Relaxed structures from a DFT study of Mn on Ga's site at the Ga core of the Frank partial of vacancy type in GaAs (F-43m)

They can include metastable forms and reference structures, such as a clean host or a free molecule. Learned potentials proposed many of the starting structures, and made any amorphous part.

The defect in the dipole's cell (As308Ga307Mn, charge -2, net moment 4 μB), relaxed in r2SCAN:
616
Lattice="21.3215 -21.2769 -1.8854 20.0624 21.2769 1.9412 0 0 16.0337" pbc="T T T"
As 23.968 -11.881 0.05
Ga 26.288 -11.047 0.029
As 26.284 -8.59 0.031
Ga 28.53 -7.621 0.007
As 33.075 -7.454 0.042
Ga 7.863 -6.637 0.044
Ga 35.281 -6.234 0.042
As 28.479 -5.216 0.011
Ga 24.007 -4.543 0.04
As 7.911 -4.17 0.035
Ga 10.275 -3.612 -0.035
Ga 3.347 -2.962 0.031
Ga 37.607 -2.874 0.04
As 24.108 -2.11 0.038
Ga 26.379 -1.233 0.022
As 3.491 -0.477 0.043
As 19.098 -18.348 0.09
Ga 21.484 -17.587 0.093
As 21.581 -15.121 0.072
Ga 23.94 -14.346 0.061
Ga 16.947 -14.095 0.077
As 17.002 -11.63 0.07
Ga 19.348 -10.947 0.064
Ga 12.429 -10.401 0.076
As 19.378 -8.497 0.061
As 12.445 -7.948 0.087
Ga 21.701 -7.755 0.052
Ga 14.812 -7.388 0.058
As 21.706 -5.309 0.052
As 14.845 -4.957 0.059
Ga 17.189 -4.326 0.066
Ga 30.541 -3.933 0.059
As 35.276 -3.739 0.07
As 17.244 -1.908 0.088
Ga 29.58 -1.717 0.057
Ga 19.559 -1.174 0.068
Ga 12.691 -0.596 0.089
As 37.692 -0.362 0.051
Ga 14.95 2.118 0.213
As 12.595 1.739 0.858
Ga 9.48 7.569 1.798
As 7.365 6.178 1.938
As 14.09 7.655 1.925
As 9.54 10.027 1.879
Ga 11.691 11.344 1.913
Ga 27.464 -14.297 2.035
As 27.474 -11.795 2.04
Ga 29.686 -10.628 2.017
As 29.744 -8.175 2.032
Ga 25.15 -7.77 2.04
Ga 31.86 -6.796 2.042
As 25.144 -5.318 2.042
Ga 27.405 -4.392 2.027
As 31.871 -4.34 2.04
As 4.498 -3.844 2.033
Ga 6.884 -3.174 2.045
As 27.729 -1.961 2.031
Ga 23 -1.252 2.048
As 7.154 -0.672 2.035
As 34.061 -0.215 2.04
Ga 4.806 0.307 2.026
Ga 31.91 1.049 2.03
As 22.994 1.175 2.045
Ga 25.306 1.945 2.033
As 4.969 2.81 2.008
As 32.15 3.523 2.021
Ga 7.38 3.603 2.01
Ga 34.543 4.044 2.023
As 25.305 4.354 2.024
As 18.537 4.521 2.045
Ga 27.652 4.92 2.021
Ga 20.825 5.3 2.027
As 34.652 6.531 2.013
As 27.725 7.356 2.006
As 20.846 7.739 1.995
Ga 30.103 7.865 2.008
Ga 23.159 8.477 1.998
Ga 16.333 8.583 1.966
As 30.124 10.32 1.999
As 23.187 10.92 1.984
As 16.306 11.024 1.952
Ga 25.526 11.602 1.99
Ga 18.608 11.866 1.966
As 25.562 14.048 1.979
As 18.633 14.321 1.958
Ga 20.971 15.101 1.967
As 21.04 17.561 1.96
As 22.675 -18.413 2.1
Ga 17.94 -17.482 2.094
As 25.119 -15.156 2.067
As 18.065 -15.004 2.08
Ga 20.426 -14.277 2.077
As 20.48 -11.813 2.068
As 13.546 -11.33 2.071
Ga 22.817 -11.048 2.056
Ga 15.899 -10.713 2.074
As 22.839 -8.589 2.054
As 15.921 -8.263 2.074
As 8.957 -7.571 2.053
Ga 18.269 -7.62 2.067
Ga 11.306 -6.963 2.061
As 18.293 -5.184 2.07
As 11.322 -4.484 2.064
Ga 20.607 -4.454 2.059
Ga 13.73 -4.112 2.065
Mn 33.971 -2.833 2.05
As 20.691 -2.018 2.061
As 13.703 -1.719 2.07
Ga 16.079 -1.073 2.079
Ga 38.935 0.441 2.051
As 16.253 1.318 2.091
Ga 18.521 2.092 2.062
Ga 13.985 5.26 2.13
As 11.563 4.751 2.524
As 12.742 1.496 3.38
As 10.852 6.883 3.676
Ga 12.897 8.283 3.91
As 12.894 10.714 3.926
As 15.14 14.255 3.945
As 17.487 17.603 3.949
As 19.958 20.871 3.948
Ga 26.276 -11.047 4.046
As 26.275 -8.588 4.049
As 12.446 -7.936 4.044
Ga 28.507 -7.59 4.032
As 33.08 -7.466 4.036
Ga 30.539 -3.93 4.019
As 35.279 -3.741 4.033
Ga 3.345 -2.966 4.028
Ga 29.578 -1.715 3.998
Ga 26.382 -1.24 4.046
As 3.489 -0.482 4.002
Ga 1.151 0.388 3.995
As 30.552 0.499 4.026
Ga 35.351 0.554 4.019
As 26.406 1.143 4.047
Ga 21.864 2.014 4.049
Ga 15.034 2.116 4.026
As 8.554 2.609 4.043
As 35.623 3.078 4.039
Ga 3.747 3.642 3.993
As 28.739 4.11 4.046
As 21.916 4.449 4.038
Ga 31.123 4.494 4.044
Ga 24.223 5.187 4.043
Ga 17.428 5.344 4.048
As 31.208 6.949 4.023
Ga 33.574 7.488 4.02
As 24.272 7.617 4.003
As 17.437 7.777 3.99
Ga 26.612 8.272 3.989
Ga 19.732 8.584 4
As 26.642 10.705 3.987
As 19.746 11.032 3.977
Ga 29.015 11.249 4
Ga 15.13 11.782 3.954
Ga 22.071 11.793 3.985
As 22.115 14.248 3.974
Ga 24.467 14.963 3.984
Ga 17.454 15.135 3.958
Ga 19.853 18.392 3.957
As 19.103 -18.348 4.1
Ga 21.489 -17.59 4.105
As 21.58 -15.125 4.084
Ga 23.938 -14.351 4.075
Ga 16.943 -14.105 4.083
As 23.961 -11.884 4.063
As 17 -11.639 4.075
Ga 19.347 -10.95 4.072
Ga 12.435 -10.388 4.06
As 19.378 -8.5 4.069
Ga 21.702 -7.758 4.06
Ga 14.811 -7.368 4.084
Ga 7.86 -6.644 4.06
Ga 35.283 -6.237 4.071
As 21.709 -5.312 4.061
As 28.466 -5.195 4.052
As 14.836 -4.932 4.092
Ga 24.01 -4.546 4.051
Ga 17.186 -4.323 4.075
As 7.901 -4.178 4.064
Ga 37.608 -2.874 4.08
As 24.109 -2.112 4.055
As 17.244 -1.904 4.065
Ga 19.558 -1.168 4.055
Ga 12.698 -0.788 4.129
As 37.692 -0.362 4.052
Ga 8.237 0.105 4.147
As 19.563 1.262 4.091
As 15.166 4.508 4.091
Ga 10.268 -3.647 4.169
Ga 11.032 3.1 4.246
As 10.344 -1.232 4.809
Ga 28.628 1.813 4.799
Ga 9.561 7.336 5.796
As 9.603 9.882 5.836
As 7.351 6.143 5.903
As 13.995 7.529 5.944
Ga 11.691 11.324 5.929
Ga 27.498 -14.317 6.049
As 27.491 -11.809 6.038
Ga 29.72 -10.667 5.96
As 29.775 -8.19 6.006
Ga 31.897 -6.781 6.03
As 31.888 -4.271 6.035
As 4.466 -3.857 6.04
Ga 34.106 -2.983 6.035
As 27.752 -1.953 6.049
As 34.138 -0.341 6.036
Ga 4.662 0.328 6.027
Ga 38.946 0.443 6.049
Ga 31.948 0.861 6.033
Ga 25.229 1.906 6.04
As 4.95 2.813 5.997
As 32.156 3.412 6.027
Ga 7.376 3.596 6.018
Ga 34.526 4.033 6.038
As 25.343 4.337 6.03
Ga 27.673 5.054 6.025
Ga 20.808 5.289 6.043
As 34.646 6.52 6.029
As 27.711 7.453 6.013
As 20.857 7.731 6
Ga 30.105 7.888 6.02
Ga 16.248 8.518 5.984
Ga 23.168 8.477 6.005
As 30.13 10.339 6.01
As 23.188 10.918 5.99
As 16.282 10.98 5.964
Ga 25.531 11.582 5.997
Ga 18.588 11.845 5.977
As 25.562 14.034 5.991
As 18.622 14.306 5.964
Ga 20.962 15.093 5.974
As 21.036 17.555 5.962
As 22.687 -18.411 6.114
Ga 17.932 -17.494 6.1
As 25.137 -15.156 6.077
As 18.057 -15.012 6.089
Ga 20.418 -14.281 6.085
As 20.476 -11.816 6.077
As 13.534 -11.313 6.078
Ga 22.812 -11.048 6.068
Ga 15.896 -10.729 6.079
As 22.837 -8.588 6.066
As 15.922 -8.284 6.076
Ga 25.147 -7.765 6.054
As 8.971 -7.577 6.064
Ga 18.266 -7.627 6.074
Ga 11.355 -7.09 6.075
As 25.14 -5.314 6.06
As 18.287 -5.192 6.076
As 11.407 -4.665 6.081
Ga 20.601 -4.461 6.066
Ga 27.397 -4.378 6.058
Ga 13.74 -4.008 6.098
Ga 6.832 -3.173 6.058
As 20.66 -2.027 6.067
As 13.85 -1.566 6.137
Ga 22.974 -1.263 6.055
Ga 16.199 -1.032 6.085
As 6.916 -0.651 6.08
As 22.948 1.164 6.051
As 16.055 1.37 6.13
Ga 18.387 2.107 6.079
As 18.508 4.533 6.071
Ga 13.889 5.081 6.078
As 12.105 3.437 6.385
As 10.37 -1.186 7.34
Ga 28.619 1.82 7.272
As 10.71 6.878 7.852
Ga 12.828 8.216 7.939
As 12.881 10.671 7.938
Ga 26.291 -11.044 8.047
Ga 28.541 -7.617 8.025
As 33.07 -7.452 8.048
As 28.511 -5.209 8.041
Ga 30.563 -3.891 8.043
Ga 10.276 -3.612 7.981
Ga 3.354 -2.962 8.048
Ga 29.554 -1.705 8.049
Ga 26.371 -1.237 8.036
Ga 8.308 0.21 7.971
Ga 1.154 0.391 8.034
As 30.542 0.497 8.035
As 26.403 1.146 8.035
As 8.592 2.823 8.038
As 35.614 3.044 8.038
Ga 3.768 3.642 8.004
As 28.737 4.117 8.013
As 21.924 4.446 8.042
Ga 31.127 4.475 8.016
Ga 24.228 5.186 8.017
As 31.209 6.936 8.019
Ga 33.569 7.499 8.026
As 24.27 7.616 8.015
As 17.447 7.776 7.985
Ga 26.609 8.268 8.034
Ga 19.739 8.58 7.994
As 26.638 10.702 8.013
As 19.748 11.027 7.982
Ga 29.009 11.247 8.014
Ga 15.115 11.759 7.963
Ga 22.071 11.788 7.991
As 15.146 14.235 7.956
As 22.109 14.242 7.98
Ga 24.457 14.953 7.988
Ga 17.46 15.127 7.968
As 17.513 17.598 7.96
Ga 19.876 18.396 7.97
As 19.985 20.875 7.957
As 19.101 -18.347 8.107
Ga 21.488 -17.586 8.11
As 21.581 -15.121 8.089
Ga 23.941 -14.345 8.078
Ga 16.944 -14.104 8.094
As 23.97 -11.88 8.067
As 16.999 -11.637 8.087
Ga 19.345 -10.951 8.081
Ga 12.427 -10.401 8.093
As 26.291 -8.586 8.05
As 19.376 -8.5 8.079
As 12.443 -7.948 8.104
Ga 21.699 -7.757 8.07
Ga 14.811 -7.388 8.075
Ga 7.863 -6.636 8.061
Ga 35.278 -6.264 8.069
As 21.702 -5.311 8.072
As 14.843 -4.958 8.075
Ga 24.002 -4.544 8.062
Ga 17.187 -4.326 8.082
As 7.911 -4.169 8.051
As 35.279 -3.739 8.076
Ga 37.637 -2.858 8.072
As 24.101 -2.111 8.058
As 17.242 -1.908 8.104
Ga 19.557 -1.174 8.084
Ga 12.691 -0.596 8.106
As 3.492 -0.477 8.059
As 37.705 -0.358 8.064
Ga 35.353 0.508 8.051
As 19.568 1.256 8.052
Ga 21.866 2.012 8.056
Ga 10.698 4.379 8.14
As 15.108 4.521 8.119
Ga 17.384 5.347 8.081
Ga 14.95 2.118 8.23
As 12.595 1.739 8.876
Ga 9.479 7.569 9.816
As 14.09 7.653 9.943
As 9.538 10.028 9.895
Ga 11.689 11.339 9.931
Ga 29.692 -10.621 10.034
As 29.764 -8.16 10.049
Ga 27.414 -4.387 10.044
As 4.503 -3.845 10.05
As 27.731 -1.956 10.047
Ga 4.806 0.308 10.043
Ga 31.88 0.986 10.047
Ga 25.302 1.946 10.05
As 4.969 2.81 10.024
As 32.156 3.473 10.038
Ga 7.381 3.603 10.028
Ga 34.542 4.028 10.04
As 25.304 4.354 10.041
Ga 27.65 4.921 10.038
Ga 20.824 5.299 10.044
As 7.365 6.178 9.955
As 34.648 6.518 10.029
As 27.724 7.355 10.022
As 20.846 7.738 10.011
Ga 30.103 7.859 10.025
Ga 23.159 8.476 10.015
Ga 16.335 8.577 9.984
As 30.123 10.316 10.016
As 23.188 10.919 10
As 16.311 11.017 9.97
Ga 25.526 11.601 10.006
Ga 18.612 11.862 9.984
As 25.562 14.048 9.995
As 18.638 14.317 9.973
Ga 20.976 15.1 9.985
As 21.048 17.559 9.978
As 22.676 -18.412 10.117
Ga 17.934 -17.495 10.112
As 25.121 -15.155 10.084
As 18.061 -15.014 10.098
Ga 20.423 -14.281 10.095
Ga 27.465 -14.295 10.052
As 20.479 -11.816 10.084
As 27.479 -11.791 10.057
As 13.544 -11.333 10.086
Ga 22.817 -11.049 10.073
Ga 15.897 -10.716 10.09
As 22.841 -8.59 10.07
As 15.919 -8.265 10.09
Ga 25.153 -7.768 10.057
As 8.957 -7.57 10.069
Ga 18.266 -7.622 10.083
Ga 11.305 -6.963 10.078
Ga 31.897 -6.782 10.059
As 25.151 -5.316 10.059
As 18.288 -5.185 10.087
As 11.322 -4.484 10.081
Ga 20.601 -4.454 10.076
As 31.888 -4.274 10.057
Ga 13.729 -4.112 10.081
Ga 6.887 -3.174 10.062
Ga 34.057 -2.94 10.065
As 20.686 -2.018 10.078
As 13.703 -1.719 10.087
Ga 22.994 -1.251 10.065
Ga 16.078 -1.073 10.096
As 7.155 -0.671 10.052
As 34.07 -0.307 10.058
Ga 38.943 0.447 10.067
As 22.991 1.177 10.062
As 16.253 1.318 10.107
Ga 18.521 2.091 10.078
As 18.537 4.52 10.061
Ga 13.985 5.258 10.147
As 11.563 4.75 10.541
As 12.742 1.496 11.397
As 10.852 6.882 11.693
Ga 12.897 8.28 11.927
As 12.893 10.713 11.943
Ga 28.518 -7.586 12.047
Ga 3.352 -2.965 12.045
Ga 29.552 -1.703 12.04
As 3.49 -0.481 12.019
Ga 1.152 0.39 12.015
Ga 15.034 2.114 12.043
As 35.615 3.047 12.049
Ga 3.748 3.642 12.01
As 31.209 6.934 12.034
Ga 33.572 7.484 12.034
As 24.272 7.617 12.019
As 17.44 7.772 12.007
Ga 26.611 8.271 12.006
Ga 19.734 8.581 12.017
As 26.641 10.705 12.004
As 19.75 11.028 11.994
Ga 29.015 11.249 12.014
Ga 15.134 11.767 11.971
Ga 22.074 11.791 12.002
As 15.15 14.244 11.962
As 22.12 14.246 11.991
Ga 24.471 14.962 12.001
Ga 17.466 15.125 11.975
As 17.502 17.595 11.966
Ga 19.869 18.393 11.974
As 19.962 20.871 11.965
As 19.104 -18.347 12.12
Ga 21.49 -17.59 12.122
As 21.581 -15.124 12.102
Ga 23.939 -14.349 12.091
Ga 16.943 -14.105 12.099
As 23.964 -11.882 12.08
As 17 -11.639 12.091
Ga 19.347 -10.95 12.088
Ga 26.28 -11.044 12.061
Ga 12.434 -10.389 12.075
As 26.283 -8.583 12.063
As 19.378 -8.5 12.085
As 12.446 -7.936 12.06
Ga 21.701 -7.758 12.075
As 33.075 -7.465 12.064
Ga 14.81 -7.368 12.1
Ga 7.861 -6.644 12.077
Ga 35.28 -6.266 12.077
As 21.706 -5.312 12.075
As 28.498 -5.187 12.055
As 14.834 -4.933 12.109
Ga 24.006 -4.546 12.062
Ga 17.184 -4.323 12.092
As 7.902 -4.178 12.082
Ga 30.561 -3.888 12.068
As 35.279 -3.74 12.059
Ga 37.636 -2.858 12.082
As 24.103 -2.112 12.069
As 17.243 -1.904 12.082
Ga 19.557 -1.168 12.073
Ga 26.375 -1.242 12.066
Ga 12.698 -0.788 12.146
As 37.706 -0.357 12.072
As 30.543 0.496 12.06
Ga 35.353 0.51 12.064
As 26.402 1.141 12.063
As 19.562 1.263 12.108
Ga 21.863 2.015 12.067
As 8.554 2.608 12.06
As 28.738 4.111 12.061
As 21.915 4.449 12.055
As 15.166 4.506 12.109
Ga 31.127 4.473 12.057
Ga 24.222 5.187 12.06
Ga 17.429 5.34 12.065
Ga 10.268 -3.647 12.187
Ga 8.237 0.105 12.165
Ga 11.032 3.1 12.264
As 10.345 -1.233 12.826
Ga 28.618 1.818 12.819
Ga 9.56 7.334 13.813
As 7.35 6.143 13.92
As 9.601 9.883 13.855
Ga 11.688 11.318 13.945
Ga 29.72 -10.666 13.981
As 29.775 -8.19 14.025
Ga 4.662 0.328 14.045
As 4.95 2.813 14.015
Ga 7.375 3.596 14.035
Ga 34.526 4.033 14.048
As 25.343 4.337 14.046
Ga 27.673 5.054 14.043
As 34.646 6.519 14.04
As 13.996 7.527 13.961
As 27.71 7.453 14.029
As 20.858 7.73 14.018
Ga 30.105 7.888 14.029
Ga 16.25 8.512 14.001
Ga 23.169 8.476 14.022
As 30.13 10.339 14.023
As 23.189 10.917 14.008
As 16.287 10.972 13.98
Ga 25.532 11.582 14.015
Ga 18.592 11.84 13.993
As 25.563 14.033 14.008
As 18.628 14.302 13.982
Ga 20.967 15.092 13.99
As 21.044 17.554 13.978
As 22.686 -18.412 14.131
Ga 17.937 -17.481 14.118
As 25.137 -15.156 14.093
As 18.063 -15.002 14.107
Ga 20.422 -14.275 14.103
Ga 27.497 -14.317 14.066
As 20.478 -11.811 14.093
As 27.49 -11.809 14.054
As 13.536 -11.31 14.093
Ga 22.814 -11.045 14.083
Ga 15.897 -10.726 14.095
As 22.838 -8.586 14.08
As 15.923 -8.282 14.092
Ga 25.147 -7.764 14.067
As 8.972 -7.578 14.081
Ga 18.266 -7.626 14.091
Ga 11.355 -7.09 14.092
Ga 31.897 -6.781 14.068
As 25.141 -5.313 14.065
As 18.288 -5.191 14.092
As 11.407 -4.665 14.098
Ga 20.602 -4.46 14.081
Ga 27.398 -4.378 14.054
As 31.888 -4.272 14.076
Ga 13.74 -4.009 14.116
As 4.466 -3.857 14.059
Ga 6.832 -3.173 14.076
Ga 34.106 -2.983 14.093
As 20.66 -2.026 14.084
As 27.753 -1.953 14.061
Ga 22.974 -1.263 14.072
Ga 16.199 -1.032 14.103
As 6.916 -0.651 14.097
As 34.138 -0.341 14.079
Ga 38.946 0.444 14.088
Ga 31.948 0.861 14.064
As 22.948 1.165 14.069
As 16.055 1.37 14.148
Ga 25.229 1.906 14.057
Ga 18.387 2.107 14.097
As 32.156 3.412 14.05
As 18.509 4.532 14.09
Ga 13.889 5.079 14.095
Ga 20.809 5.288 14.062
As 13.85 -1.566 14.155
As 12.105 3.434 14.403
Ga 28.628 1.815 15.292
As 10.37 -1.187 15.358
As 10.71 6.878 15.868
Ga 8.307 0.21 15.988
As 35.622 3.075 16.048
Ga 3.767 3.642 16.021
As 28.738 4.116 16.028
Ga 31.124 4.495 16.029
Ga 24.229 5.185 16.035
As 31.208 6.95 16.031
Ga 33.571 7.501 16.04
As 24.271 7.616 16.032
As 17.447 7.776 16.003
Ga 12.828 8.217 15.954
Ga 19.739 8.58 16.012
As 12.881 10.671 15.953
As 26.639 10.701 16.03
As 19.748 11.027 16.001
Ga 29.01 11.246 16.029
Ga 15.115 11.759 15.972
Ga 22.071 11.788 16.009
As 15.145 14.236 15.968
As 22.109 14.242 15.999
Ga 24.457 14.953 16.005
Ga 17.459 15.128 15.98
As 17.513 17.599 15.97
Ga 19.876 18.397 15.979
As 19.985 20.875 15.975
Ga 1.153 0.39 16.053
As 30.55 0.499 16.068
Ga 35.351 0.553 16.096
As 26.407 1.149 16.051
As 19.569 1.256 16.071
Ga 21.867 2.012 16.074
As 8.592 2.822 16.054
As 21.924 4.446 16.06
As 15.108 4.521 16.136
Ga 17.383 5.347 16.099
Ga 26.61 8.269 16.051
Ga 10.698 4.379 16.156
